{"compound": "Pr2Dy2Bi2O8BrCl", "space_group": "P4mm, no. 99", "method": "r2SCAN", "remark": "4f moments left out", "net spin moment [Bohr magnetons per atom]": 0.00}
{"compound": "La4Ir6O19", "space_group": "I23", "method": "r2SCAN", "remark": "the magnetic order is undecided", "net spin moment [Bohr magnetons per atom]": 0.07}
{"compound": "Li3Sm3Te2O12", "space_group": "Ia-3d, no. 230", "method": "HSE06", "remark": "4f moments left out", "net spin moment [Bohr magnetons per atom]": 0.00}
{"compound": "Y2NiBeSi2", "space_group": "Pmm2", "method": "r2SCAN", "net spin moment [Bohr magnetons per atom]": 0.00}
{"compound": "CaTiWFeCoAs3", "space_group": "P3m1, no. 156", "method": "r2SCAN", "net spin moment [Bohr magnetons per atom]": 0.00}
{"compound": "Cu2CdPtO4 (copper cadmium platinum oxide)", "space_group": "Cmmm, no. 65", "method": "r2SCAN+U", "net spin moment [Bohr magnetons per atom]": 0.00}
{"compound": "LiCu2VS4", "space_group": "P222", "method": "r2SCAN", "net spin moment [Bohr magnetons per atom]": 0.00}
{"compound": "Fe4GeSe6", "space_group": "P-4m2, no. 115", "method": "r2SCAN", "net spin moment [Bohr magnetons per atom]": 0.00}
{"compound": "silver thiophosphate", "space_group": "C2, no. 5", "method": "r2SCAN+rVV10", "net spin moment [Bohr magnetons per atom]": 0.00}
{"compound": "Li5ZnSi2 (lithium zinc silicide)", "space_group": "I-42d, no. 122", "method": "r2SCAN", "net spin moment [Bohr magnetons per atom]": 0.00}
{"compound": "Cu-Zn-Al compound Cu5Zn3Al3", "space_group": "P3m1, no. 156", "method": "r2SCAN", "net spin moment [Bohr magnetons per atom]": 0.00}
{"compound": "NaAlTe2 (sodium aluminum telluride)", "space_group": "C2/c, no. 15", "method": "r2SCAN", "net spin moment [Bohr magnetons per atom]": 0.00}